{"formula": "CsRbCd2SbAs", "sg": "Imm2", "xc": "r²SCAN", "compression modulus [GPa]": 20}
{"formula": "(010)-oriented Si₂GeSn surface", "sg": "Fmm2, no. 42", "case": "14.5 Å layer with hydrogen surface passivation", "xc": "mTASK", "VBM depth below vacuum [eV]": 4.1}
{"formula": "(101)-oriented Ge₂Si surface", "sg": "I4₁/amd, no. 141", "case": "3.9 Å layer with hydrogen surface passivation", "xc": "LDA", "conduction band minimum below the vacuum level [eV]": 3.2}
{"formula": "Ca₅Zn₂Sb", "sg": "Fmmm, no. 69", "case": "neutral Ca-site vacancy (14-fold site), 32 atoms/cell", "xc": "r²SCAN", "average outward movement of the atoms coordinating the defect site [Å]": -0.046, "maximum host-atom displacement [Å]": 0.216}